Within DFT-PBEsol, YAgSSe (Cmm2, #35) (uniaxially strained by +0.75% along [010]) is found to have a calculated Eg (direct) of 0.899 eV.
CaMo2O4 (I41/amd) (+1.2% uniaxial strain along [100]) was studied in r2SCANh, where its calculated Eg (direct) equals 2.009 eV and its maximum local spin moment equals 2.270 μ_B.
Within rVV10, Ga2PbBr6 (R3) (-4.5% biaxial strain in the (0001) plane, other dimensions held) is found to have a calculated Eg (direct) of 2.281 eV.
ordered AlSBr0.25Cl0.25I0.5 (P1, #1) was studied in evGW0@PBEsol, where its calculated Eg (direct) equals 3.823 eV.